Calculations on YBiO2S [P3m1] with DFT (PBEsol) yield a calculated Eg (direct) of 2.649 eV. With SevenNet-l3i5 (machine-learned potential), we obtain for SnZnHf4N2 [P-6m2] a ΔHf of -1.08 eV/atom. Calculations on kesterite-type CZTS (+2% [001] uniaxial strain) with evGW0@r2SCAN yield a calculated energy band gap of 1.02 eV. With r2SCAN meta-GGA, we obtain for MoLuN3 [Ama2] (remark: without LO-TO splitting) a top zone-centre optical mode of 924 cm-1. Calculations on Hf2PTe2 [C2/m] with r2SCAN+D3(BJ) yield a near-Fermi-level density of states (DOS, window half-width ≈ 0.4 eV) of 0.295 states/eV per atom. With DFT (PBEsol), we obtain for La2PtAl3 [R-3m] (at 2 GPa) a lowest optical-branch frequency at the BZ center (negative for an imaginary mode) of 87.34 cm-1. With r2SCAN+rVV10, we obtain for Sn2Pt2S4TeSe3 [Cm] (remark: doubtful: it includes the strain energy of another functional's geometry) a ΔHf of -0.49 eV/atom. With PET-OMAD-S (machine-learned potential), we obtain for Pb3Zn3Se5Te [P3m1] (fixed Zn3Hg3Se5Te cell) (remark: without LO-TO splitting) a top zone-centre optical mode of 233 cm-1.